Formula	System	Functional	Remark	Result
Si$_{40}$C$_{44}$H$_{60}$ model of a-SiC:H at 42 at% H	one NO molecule, at one cell's bottleneck, centred 1.54 Å from the nearest atom of the undisturbed glass, closest contact O to H 1.98 Å, at the transition state	r²SCAN+rVV10	the glass is a bond-switching model; the search can miss sites where the gas takes an electron or reacts; for the intact gas, which may also react with the glass	ω$_{harm}$ of the guest (highest mode, fixed host) 1830 cm^-1; 2nd highest harmonic eigenfrequency of the guest with the glass immobilised 310 cm^-1; 3rd highest harmonic frequency from the guest-only partial Hessian 300 cm^-1; 4th highest harmonic frequency of the guest (host atoms fixed) 220 cm^-1; 5th highest harmonic frequency of the guest (host atoms fixed) 120 cm^-1
fully oxygen-covered TiN(111), with the O adatoms extending the N sublattice and a third of them carrying H	Hf atom (bonded to 4 O, and to O of the surface) of intact adsorbed Hf(OMe)4, coverage 1.08 per nm²	PBEsol ΔSCF on r²SCAN+rVV10 geometries	not checked against measurements; an idealized termination; the hole is probably overscreened in this small cell; less sure for a transition metal in a compound	core-level Hf 4f7/2 binding-energy shift (relative to Hf bonded to 4 O in gaseous Hf(OMe)4, after adding the adsorbate-free surface's work function) -1.03 eV
polar orthorhombic (Pca21) HfO2 with Zr on 75% of the cation sites, with the dopants filling adjacent cation planes in turn, normal to the polar phase's b axis	stress-free, Zr24Hf8O64 cell	r²SCAN+rVV10	-	average AIM (Bader) charge of Zr 2.69 e; average AIM (Bader) charge of Hf 2.73 e; average AIM (Bader) charge of O -1.35 e
substitutional nitrogen impurity (N_O) in an amorphous oxide of In and Zn in the atomic ratio 1:1	charge -1, as a nitride ion, with N bonded to Zn at 1.97 Å, In at 2.06 Å, In at 2.18 Å, In at 2.31 Å	r²SCAN	a learned potential made the glass	largest harmonic vibrational wavenumber with only the defect atoms free to move 665 cm^-1; Bader charge on that N atom -1.51 e